BaLi4As2 [No. 166]
functional: LDA
volume per atom: 19.3 Å3/atom

Mg5HgSe4Te2 [No. 156]
functional: PBEsol
volume per atom: 28.8 Å3/atom